{"compound": "hexagonal MoP", "space_group": "#187", "system": "interstitial Mg atom (Mg_i)", "method": "optB86b-vdW on r²SCAN geometries", "remark": "not checked against measurements", "solution energy of Mg relative to bulk Mg [eV]": 5.75}